Sr$_{2}$SnO$_{4}$ in P4$_{2}$/ncm, +1% uniaxial strain parallel to [001]; HSE; energy at which optical absorption first reaches 10 per micrometre 5.660 eV; 589 nm reflectivity 8.678 %; n(589 nm) 1.835; absorption index k at 589 nm 0.000; n(193 nm) 2.180; absorption index k at 193 nm 0.230
Sr$_{2}$Mn$_{3}$Bi$_{2}$O$_{2}$ in I4/mmm, spin polarisation off; r²SCAN; electronic density of states near the Fermi level (within about 0.4 eV) 0.979 states/eV per atom